| Formula | Symmetry | System | Functional | Result |
|---|---|---|---|---|
| SnGe2S3 | Immm, #71 | - | PBEsol | E_f -0.3 eV atom⁻¹ |
| hafnium molybdenum zirconium telluride HfMoZr2Te8 | - | 2D slab | PBE | computed energy gap 0.0 eV |